[r2SCAN meta-GGA] tetragonal BaCaLa2Pt in P4/mmm: nearest neighbours (La–Pt) = 2.89 Å, nearest neighbours (Ca–Pt) = 2.99 Å, nearest neighbours (Ba–Ca) = 4.08 Å
[r2SCAN+U+rVV10] monoclinic Cu(HSeO3)2·2H2O in P21/c: net moment = 0.00 μB per atom
[r2SCAN+rVV10] monoclinic SbPO2Cl6 in P21/c: energy above hull = 0.0 meV/atom, cohesive energy = 3.28 eV/atom, density = 2.70 g/cm³, formation energy with spin-orbit coupling = -1.283 eV/atom
[r2SCAN meta-GGA] monoclinic Ca2PdP3 in P21/c: electrons per atom (filled shells, Pd 4d) = 9.4, band centre from the Fermi level (filled shells, Pd 4d) = -3.43 eV, electrons per atom (filled shells, P 3p) = 4.0, band centre from the Fermi level (filled shells, P 3p) = -3.53 eV
[r2SCAN meta-GGA] hexagonal Zr3Ni2IrZn3 in P-62m: elastic constant (C11) = 232 GPa, elastic constant (C12) = 126 GPa, elastic constant (C13) = 127 GPa, elastic constant (C33) = 158 GPa, elastic constant (C44) = 69.2 GPa
[r2SCAN meta-GGA] hexagonal Ta2Ni3Ge in P63/mmc: net moment = 0.50 μB per atom
[r2SCAN+rVV10] orthorhombic S in C2221: energy above hull = 29 meV/atom, cohesive energy = 3.05 eV/atom, density = 2.15 g/cm³ [experiment: S (Fddd): cohesive energy 2.85 eV per atom (0 K); S (phase not stated): density 2 g/cm³ (293 K, lower of two allotrope values)]
[r2SCAN meta-GGA] tetragonal MnPt14Cu in P4/mmm: states at the Fermi level = 1.19 per eV per atom